r2SCAN run on tungstic oxide (WO3) [P-42_1m] finished: percent expansion of the a axis for 1% volume expansion = 0.25, axial strain εc (%) at a volume strain of 1% = 0.51
r²SCAN+rVV10 run on cinnabar-type mercuric telluride finished: percent expansion of the a axis for 1% volume expansion = 0.41, axial strain εc (%) at a volume strain of 1% = 0.18
r2SCAN run on AgPS3 [C2/m] finished: percent expansion of the a axis for 1% volume expansion = 0.64, Δb/b (%) per 1% ΔV/V = 0.32, axial strain εc (%) at a volume strain of 1% = 0.66
r2SCAN run on VZrP [Pnma] finished: percent expansion of the a axis for 1% volume expansion = 0.30, Δb/b (%) per 1% ΔV/V = 0.35, axial strain εc (%) at a volume strain of 1% = 0.35
r2SCAN run on HgK2O2 [I4/mmm] finished: percent expansion of the a axis for 1% volume expansion = 0.45, axial strain εc (%) at a volume strain of 1% = 0.11
r2SCAN run on Mg5Se4S [Immm] finished: percent expansion of the a axis for 1% volume expansion = 0.33, Δb/b (%) per 1% ΔV/V = 0.33, axial strain εc (%) at a volume strain of 1% = 0.33
r²SCAN+U run on Ba3CoSb2O9 [P63/mmc] finished: percent expansion of the a axis for 1% volume expansion = 0.35, axial strain εc (%) at a volume strain of 1% = 0.30
r2SCAN run on Ni3RhAl4 [P4/mmm] finished: percent expansion of the a axis for 1% volume expansion = 0.33, axial strain εc (%) at a volume strain of 1% = 0.33